First-principles data

r2SCAN+rVV10 gives a B atom (bonded to 3 C, and to N of the surface) of intact adsorbed BMe3 on β-Si₃N₄ (0001) with surface densities of 6.0 nm⁻² for NH₂ and 6.0 nm⁻² for NH (adsorbed at a surface density of 0.67 × 10¹⁴ per cm²) a shortest B–C bond of 1.61 Å, a B-C bond length (max) of 1.63 Å, a length of the B-N bond to the substrate of 1.69 Å and a height h above the top non-H atom of the adsorbate-free slab of 1.7 Å.